Task: estimate the DFT-r2SCAN result for a Zn atom (bonded to 4 O; 3.57 Å from the defect) at an O vacancy holding one H (charge +1; as H on metal; the missing O was bonded to 2 Ga and 1 Zn; nearest metals Ga at 1.9 Å, Zn at 2.7 Å, Ga at 3.1 Å, Zn at 3.2 Å and Ga at 3.3 Å) in InGaZnO4 (amorphous, low density, 5.24 g/cm³) (remark: not checked against measurements; a learned potential made the glass; without the cell's charged background, about 0.2 eV higher per unit of positive charge; with the core hole its sign may differ).
Answer: initial-state Zn 1s binding-energy shift (relative to its element's mean in the defect-free film) 0.10 eV and initial-state Zn 1s binding-energy shift (relative to the same atom without the defect) 0.01 eV

Task: estimate the DFT-r2SCAN result for manganese replacing aluminum at the prismatic stacking fault on the (11-20) plane in hexagonal aluminum nitride AlN (P63mc) (1/2[1-101] shift, net charge -1 in units of the elementary charge).
Answer: magnetic moment of Mn (on the site nearest the fault plane) 4.29 μB and magnetic moment of Mn (far from the fault) 4.26 μB

Task: estimate the r²SCAN+rVV10 result for rocksalt Al0.67Sc0.33N co-doped with 4.17% Be on the cation sublattice and 4.17% O on the anion sublattice (relaxed lattice parameters and positions (zero stress), one Al30Sc16Be2N46O2 SQS, no configurational averaging).
Answer: volume per cation site 18.68 Å³

Q: What does transition-state theory on rev-vdW-DF2//r²SCAN+rVV10 give for the reaction Hf(NO3)4 → HfN4O12* (with its ring open) at a full inhibitor layer of acetylacetone (enol) (bound by Hacac → C5H7O2* + ½ H2; 2.5 per nm²), less one molecule per cell, on Ru (0001), bare (lateral cell area 1.57 nm², under 10 Pa of gas) (remark: not checked against measurements; other bonds change too; with estimated vibrations)?
A: The log10 of the reverse rate constant in s⁻¹ (250 °C) is 0.7 and the log10 of the reaction probability per collision (250 °C) is 0.0.

Task: estimate the DFT-r2SCAN result for an O atom (bonded to 1 In and 3 Zn; 3.83 Å from the defect) at interstitial H (charge -1; as H on metal; nearest metals In at 1.8 Å, Zn at 1.8 Å, In at 3.0 Å, Zn at 3.1 Å and Zn at 3.2 Å) in amorphous In-Ga-Zn oxide (In:Ga:Zn = 2:1:2) (remark: not checked against measurements; a learned potential made the glass; usually not the lowest form at this charge; without the cell's charged background, about 0.2 eV higher per unit of positive charge; with the core hole its sign may differ).
Answer: initial-state O 1s binding-energy shift (relative to its element's mean in the defect-free film) -0.36 eV and initial-state O 1s binding-energy shift (relative to the same atom without the defect) -0.08 eV

Task: estimate the r²SCAN-D4//ωB97X-D3(BJ) result for the gas-phase dissociative electron attachment e⁻ + HfBr(NMe2)3 → HfBr(NMe2)2 + NMe2⁻ (remark: not checked against measurements).
Answer: thermochemical threshold energy at 0 K 3.59 eV

Task: estimate the transition-state theory on PBE0-D3(BJ) result for the gas-phase reaction GeH3(OH) → GeH2 + H2O (remark: not checked against measurements).
Answer: log10 of the high-pressure rate constant in s⁻¹ (200 °C) -12.4, log10 of the high-pressure rate constant in s⁻¹ (300 °C) -7.9 and log10 of the high-pressure rate constant in s⁻¹ (400 °C) -4.7

Q: What does DFT-HSE06 give for interstitial H near the interface of amorphous HfO2 on amorphous InGa3Zn2O8 (0.9 Å into the amorphous InGa3Zn2O8 from interface 1, bonded to 1 O at charge +1, bonded to 1 O at charge -1) (remark: one site in one model; one charge is only metastable; includes a wider rearrangement of the stack; the H stays a proton, with its electrons on the stack's own atoms; this method missed its lab check; includes rebonding)?
A: The mass-weighted displacement ΔQ between the charge states (+1/-1) is 17.8 amu^½ Å.

Q: What does PBEsol ΔSCF on r²SCAN+rVV10 geometries give for an O atom (bonded to C and Al, and to Si of the surface) of intact adsorbed AlMe2(OiPr) on adsorbate-free Si(100) with buckled Si-Si dimers in a p(2×2) arrangement (0.85 nm⁻² coverage) (remark: not checked against measurements; at best metastable, as a reacted form is lower)?
A: The core-level O 1s binding-energy shift (relative to O bonded to C and Al in gaseous AlMe2(OiPr)) is 0.69 eV.

Task: estimate the r²SCAN+rVV10 with HSE06 band edges result for the F_P defect in zinc-blende InP (under the most favourable growth conditions for the dopant, Δμ_F = -3.79 eV and Δμ_P = -0.71 eV relative to the elemental phases) (remark: a lower state may be missing; not checked against measurements).
Answer: formation energy with Fermi level at valence band top (charge +2) 0.36 eV

Q: What does ωB97X-D3(BJ) give for gaseous TiFCl3⁺ (doublet, cation of: trichlorofluorotitanium)?
A: The lowest Hirshfeld spin population on one Cl atom is 0.01 and the highest Hirshfeld spin population on one Cl atom is 0.51.

Q: What does r²SCAN+rVV10 give for a Hf atom (in Cl3Hf; bonded to 3 Cl, and to 2 N and Ga of the surface) of the adsorbed product of the step HfCl4 → HfCl3* + Cl* on bare GaN(10-10) (coverage 1.01 per nm²) (remark: the product may have lower forms)?
A: The shortest bond length Hf-Cl is 2.31 Å, the longest bond length Hf-Cl is 2.53 Å, the shortest bond length Hf-N (to the surface) is 2.12 Å, the longest bond length Hf-N (to the surface) is 2.13 Å, the bond length Hf-Ga (to the surface) is 2.67 Å and the height above the adsorbate-free surface's top heavy atom is 1.5 Å.

Q: What does DFT-PBEsol give for random substitution of aluminum by platinum in cubic PtAl intermetallic (P213) (defect-to-lattice-site ratio 6.2:100, corresponding to 12% of the aluminum positions)?
A: The root-mean-square displacement of the atoms from their lattice sites is 0.14 Å and the largest principal strain against the perfect crystal at equal volume (in any cell, uncertain by up to 2 points) is 1.0 %.

Q: What does ωB97M-V//ωB97X-D3(BJ) give for the gas-phase reaction MoOF4 + Si(OH)(OSiH3)3 → MoO(OH)F3 + SiF(OSiH3)3 (second reactant: a molecular model of a lone silanol; surface modeled: silica) (remark: not checked against measurements)?
A: The reaction enthalpy at 298 K is -16.4 kJ/mol, the Gibbs energy of reaction at 100 °C and 1 bar is -15.8 kJ/mol, the Gibbs energy of reaction at 200 °C and 1 bar is -15.9 kJ/mol, the Gibbs energy of reaction at 300 °C and 1 bar is -16.0 kJ/mol and the Gibbs energy of reaction at 400 °C and 1 bar is -16.2 kJ/mol.

Task: estimate the r²SCAN + Landauer transport result for Mn replacing Ni at a (110) twin boundary in NiSi (MnP-type) (1.47 solutes per nm² of boundary) (remark: this method missed its lab check on pure metals' clean boundaries; the functionals differ widely on the added resistance; what a magnetic solute adds depends strongly on the functional; the functionals differ on the solute's moment; may not be converged).
Answer: specific resistance of one spin channel alone (spin up) 2.47 fΩ m² and specific resistance of one spin channel alone (spin down) 2.78 fΩ m²

Q: What does RPBE on rescaled r²SCAN geometries give for a suspended (100)-oriented film, 1.14 nm in thickness, of cubic Rh (Fm-3m) (number of atomic layers: 6, T: 300 K, transport axis: [011]) (remark: not checked against measurements)?
A: The ballistic conductance per width (Fermi level shifted by -0.2 eV) is 27.1 G₀/nm, the ballistic conductance per width (Fermi level shifted by -0.1 eV) is 27.0 G₀/nm, the ballistic conductance per width (Fermi level shifted by +0.1 eV) is 26.2 G₀/nm and the ballistic conductance per width (Fermi level shifted by +0.2 eV) is 26.6 G₀/nm.

Q: What does DFT-PBEsol give for 6.25 cat% Al-doped t-HfO2 (P42/nmc) with charge-compensating vacancies on 1.56% of the oxygen sites and dopants filling, one after another, neighboring cation layers normal to the polar-phase b axis (relaxed lattice, Hf30Al2O63 simulation cell) (remark: not checked against measurements)?
A: The shortest edge of the pseudocubic cell is 5.043 Å, the middle edge of the pseudocubic cell is 5.050 Å and the longest edge of the pseudocubic cell is 5.152 Å.

Task: estimate the ωB97M-V with measured sublimation enthalpies and rev-vdW-DF2's formation energy of the solid result for the reaction Rh(C2H4)2Cp(g) + AlCl3(g) + 2 H2(g) → RhAl(s) + CpH(g) + 2 C2H4(g) + 3 HCl(g) (remark: this method missed its lab check).
Answer: reaction enthalpy at 298 K 0.75 eV

Task: estimate the ωB97M-V/SMD//B3LYP-D4 with no outer waters result for [Ru(CH4N2S)(H2O)5]3+ (solvent: water) (octahedral, doublet, ligand bound by 1 S; ligand, in any protonation state: thiourea).
Answer: HOMO energy -9.755 eV, LUMO energy (may be a diffuse state) -2.004 eV, continuum solvation energy -1795.3 kJ/mol and dipole moment (about the center of mass) 6.59 D

Q: What does optB88-vdW//r²SCAN+rVV10 give for the reaction N-H* + MoO2Cl2 → N-MoO2Cl* + HCl at a full inhibitor layer of dichlorodimethylsilane (bound by SiMe2Cl2 + H* → SiC2H6Cl* + HCl; 2.6 per nm²), less one molecule per cell, on amorphous Si3N4 with 4.3×10¹⁴ cm⁻² NH2 and 4.3×10¹⁴ cm⁻² NH (surface cell area 1.16 nm²) (remark: not checked against measurements; from a constrained structure, not a true saddle; its edge-sharing tetrahedra may be unusually reactive; one patch of a glass that a learned potential made; the products lie above the transition state; the slab has a lower form)?
A: The transition-state energy (relative to the separated reactants) is -0.60 eV.

Q: What does DFT-r2SCAN give for the (V_Si–H_i) defect complex in α-quartz O2Si (charge +1, C1 symmetry, local vibrational mode: the 2nd highest of 3 found about its light atoms, mainly a stretch of O-O) (remark: its lab check passed, but had no case like this; further local modes may be missing; may depend on the cell's size and k-points)?
A: The harmonic wavenumber is 1632 cm-1, the harmonic wavenumber (¹⁸O in place of ¹⁶O at the defect's O) is 1586 cm-1 and the harmonic wavenumber (¹⁸O in place of ¹⁶O at an O 1.21 Å from the defect's O) is 1586 cm-1.

Q: What does DFT-r2SCAN give for a Zn atom (bonded to 4 O; 3.93 Å from the defect) at interstitial H (charge +1; as a hydroxyl; nearest metals Zn at 2.3 Å, In at 2.4 Å, In at 2.5 Å, Zn at 2.6 Å and In at 3.0 Å) in amorphous In-Ga-Zn oxide (In:Ga:Zn = 5:1:6) (remark: such values missed their lab check; a learned potential made the glass)?
A: The quadrupole coupling C_Q of ⁶⁷Zn is 24.9 MHz and the field-gradient asymmetry η is 0.71.

Q: What does optB88-vdW//rev-vdW-DF2 give for Al(N(CH3)2)(CH3)2 adsorbed at the (110) face of Al3Ti with Al termination (remark: the same calculation in rev-vdW-DF2 missed its lab check on binding energies; some starts fell apart, so it may be short-lived)?
A: The harmonic free energy of adsorption at 10 Pa (200 °C) is -0.14 eV, the harmonic free energy of adsorption at 10 Pa (300 °C) is 0.17 eV and the harmonic free energy of adsorption at 10 Pa (400 °C) is 0.47 eV.

Task: estimate the ωB97M-V//ωB97X-D3(BJ) result for the gas-phase dissociative ionization e⁻ + NiMe2 → NiMe + CH3⁺ + 2 e⁻ (remark: not checked against measurements; a ground state's spin is unsure).
Answer: thermochemical threshold energy at 0 K 11.55 eV

Task: estimate the r²SCAN+rVV10 on rescaled rev-vdW-DF2 geometries result for a single Br_Al defect in the first atomic layer of CoAl(110) (Al/Co termination) (optimized geometry has Br off its nominal site) (remark: the same calculation in rev-vdW-DF2 missed its lab check on pure metals; the slab may have a lower magnetic state).
Answer: substitution energy (Br taken from gaseous HBr minus ½ H2, Al returned to solid Al) 1.11 eV and segregation energy (from the like site 4.1 Å deep, negative if this site is favored) -5.23 eV

Q: What does ωB97M-V//ωB97X-D3(BJ) give for the gas-phase electron–SnF(OH)2 collision process yielding the Sn(OH)2⁺ fragment ion, a neutral F atom and 2 free electrons (remark: not checked against measurements)?
A: The thermochemical threshold energy at 0 K is 12.35 eV.

Task: estimate the PBEsol + Boltzmann transport with electron-phonon scattering result for L21 Au2InSc (remark: the same calculation in r2SCAN missed its lab check on Hall coefficients for a constant mean free path; the phonons aren't converged).
Answer: ordinary weak-field Hall coefficient at 295 K (negative if electron-like) 0.532 ×10⁻¹⁰ m³/C and phonon-limited Hall mobility at 295 K 2.3 cm²/(V s)

Q: What does RPBE//rev-vdW-DF2 give for the reaction SiFI2* → SiFI* + I* on Si-terminated IrSi(011) (axes b < a < c) (remark: the saddle has no imaginary mode on a rigid slab)?
A: The activation barrier from the adsorbed reactant is 0.19 eV.

Q: What does ωB97X-D3(BJ) give for gaseous CrO⁺ (quartet, cation of: chromium monoxide)?
A: The Hirshfeld charge on the Cr atom is 1.24 e, the Hirshfeld charge on the O atom is -0.24 e, the Hirshfeld spin population on the Cr atom is 3.26 and the Hirshfeld spin population on the O atom is -0.26.

Q: What does DFT-r2SCAN give for a Zn atom (bonded to 4 O; 2.50 Å from the defect) at interstitial H (charge +1; as a hydroxyl; nearest metals Ga at 2.5 Å, Zn at 2.5 Å, Zn at 2.5 Å, Zn at 2.6 Å and Zn at 2.9 Å) in amorphous In-Ga-Zn oxide (In:Ga:Zn = 1:1:4) (remark: such values missed their lab check; a learned potential made the glass)?
A: The quadrupole coupling C_Q of ⁶⁷Zn is -16.0 MHz and the field-gradient asymmetry η is 0.87.

Task: estimate the r²SCAN with semicore states result for a Ga atom (bonded to 4 O at 1.83 to 1.91 Å) (the higher in coupling of 2 such) in In-Ga-Zn oxide (amorphous, 1:2:1 metal atomic ratio) (pristine, quenched model 3) (remark: such values missed their lab check; a learned potential made the glass).
Answer: quadrupole coupling C_Q of ⁷¹Ga 24.2 MHz

Task: estimate the HSE06 ΔSCF on r²SCAN geometries result for an O atom (neighbours Zn at 1.86 Å (which has 4 O), Zn at 1.90 Å (4 O), Zn at 1.92 Å (4 O)) in amorphous In-Ga-Zn oxide (In:Ga:Zn = 1:3:6) (defect-free, quenched sample 1) (remark: not checked against measurements; a learned potential made the glass).
Answer: core-level O 1s binding-energy shift (relative to its element's mean in the defect-free film) -0.75 eV